TiW3 (P2/m), +1.5% uniaxial strain along [001] | DFT (LDA) | length of lattice vector a 2.713 angstrom | unit-cell edge length b 4.375 angstrom | lattice constant c 5.230 angstrom | theoretical density 16.30 g cm⁻³ | mean nearest-neighbour (NN) spacing 2.695 angstrom | shortest Ti–neighbor distance in the first coordination shell 2.699 angstrom
GaTiTaO6 (P42nm, #102) | DFT-PBE | length of lattice vector a 4.682 angstrom | lattice constant c 9.065 angstrom | theoretical density 6.592 g cm⁻³ | mean nearest-neighbour (NN) spacing 1.983 angstrom | shortest Ta–neighbor distance in the first coordination shell 1.993 angstrom | maximum first-shell bond length around tantalum 2.015 angstrom